r2SCAN+rVV10 run on bare Ru(0001), (1-ethyl-1,4-cyclohexadiene)(ethylbenzene)ruthenium adsorbed on a full inhibitor layer of butanethiol (bound by BuSH → C4H9S* + ½ H2; 5.7 per nm²), 1.57 nm² cell finished: minimum molecule–inhibitor H–H distance = 2.20 Å, Ru height of the precursor above the pristine layer's top heavy atom = 3.7 Å, total Bader charge of the adsorbed molecule = 0.01 e
r2SCAN+rVV10 run on a-HfO2 (6.7 OH/nm²), (cyclopentadienyl)tris(dimethylamido)hafnium adsorbed on a full inhibitor layer of (dimethylamino)trimethylsilane (bound by SiMe3(NMe2) + H* → SiC3H9* + C2H7N; 2.5 per nm²), 1.19 nm² surface unit cell (remark: one patch of a glass that a learned potential made) finished: minimum molecule–inhibitor H–H distance = 2.05 Å, Hf height of the precursor above the pristine layer's top heavy atom = 0.9 Å, total Bader charge of the adsorbed molecule = 0.01 e
r2SCAN+rVV10 run on bare TiN(100) slab, (1-ethyl-1,4-cyclohexadiene)(ethylbenzene)ruthenium adsorbed on a full inhibitor layer of ethanol (bound by EtOH → C2H5O* + ½ H2; 6.7 per nm²), 1.78 nm² surface unit cell (remark: its electronic state is in doubt) finished: minimum molecule–inhibitor H–H distance = 2.20 Å, Ru height of the precursor above the pristine layer's top heavy atom = 4.2 Å, total Bader charge of the adsorbed molecule = 0.00 e
r2SCAN+rVV10 run on Co(0001) (clean surface), bis(ethylcyclopentadienyl)ruthenium adsorbed on a full inhibitor layer of acetylacetone (enol) (bound by Hacac → C5H7O2* + ½ H2; 2.7 per nm²), 1.47 nm² surface unit cell finished: minimum molecule–inhibitor H–H distance = 2.19 Å, Ru height of the precursor above the pristine layer's top heavy atom = 3.2 Å, total Bader charge of the adsorbed molecule = 0.01 e
r2SCAN+rVV10 run on W(110) (clean surface), tetrakis(tert-butoxo)hafnium adsorbed on a full inhibitor layer of trimethoxy(propyl)silane (bound by Si(nPr)(OMe)3 → SiC5H13O2* + CH2O* + ½ H2; 2.0 per nm²), 1.48 nm² surface unit cell finished: minimum molecule–inhibitor H–H distance = 2.23 Å, Hf height of the precursor above the pristine layer's top heavy atom = 1.6 Å, total Bader charge of the adsorbed molecule = 0.01 e
r2SCAN+rVV10 run on a-SiO2 (4.1 OH/nm²), tetrakis(dimethylamido)zirconium adsorbed on a full inhibitor layer of bis(dimethylamino)dimethylsilane (bound by SiMe2(NMe2)2 + H* → SiC4H12N* + C2H7N; 2.1 per nm²), 1.45 nm² surface unit cell (remark: one patch of a glass that a learned potential made; the slab has a lower form) finished: minimum molecule–inhibitor H–H distance = 2.16 Å, Zr height of the precursor above the pristine layer's top heavy atom = 2.2 Å, total Bader charge of the adsorbed molecule = 0.01 e
r2SCAN+rVV10 run on Mo(110) (clean surface), tetrakis(dimethylamido)molybdenum adsorbed on a full inhibitor layer of butanethiol (bound by BuSH → C4H9S* + ½ H2; 5.9 per nm²), 1.54 nm² surface unit cell finished: minimum molecule–inhibitor H–H distance = 2.14 Å, Mo height of the precursor above the pristine layer's top heavy atom = 4.3 Å, total Bader charge of the adsorbed molecule = 0.03 e
r2SCAN+rVV10 run on bare Cu(111), tetrakis(ethylmethylamido)hafnium adsorbed on a full inhibitor layer of acetic acid (bound by AcOH → C2H3O2* + ½ H2; 6.7 per nm²), 1.48 nm² cell finished: minimum molecule–inhibitor H–H distance = 2.22 Å, Hf height of the precursor above the pristine layer's top heavy atom = 4.6 Å, total Bader charge of the adsorbed molecule = 0.01 e
r2SCAN+rVV10 run on bare Pt(111), tetrakis(dimethylamido)hafnium adsorbed on a full inhibitor layer of butanethiol (bound by BuSH → C4H9S* + ½ H2; 5.4 per nm²), 1.67 nm² cell finished: minimum molecule–inhibitor H–H distance = 2.32 Å, Hf height of the precursor above the pristine layer's top heavy atom = 3.3 Å, total Bader charge of the adsorbed molecule = 0.01 e